Calculations on KCu2Se2 [I4/mmm] (relaxed using the r2SCAN functional) with DFT (r2SCAN) yield an average carrier speed at the Fermi level of 3.45 ×10⁵ m/s.
With detailed balance with unit sticking on optB88-vdW//rev-vdW-DF2, we obtain for CH3CHCHN(CH3)CH3 on the Ni/Si-terminated (111) surface of NiSi (remark: the same calculation in rev-vdW-DF2 missed its lab check on binding energies) a log10(k_des/s⁻¹) at 200 °C of -1.0, a log10(k_des/s⁻¹) at 300 °C of 2.6 and a log10(k_des/s⁻¹) at 400 °C of 5.2.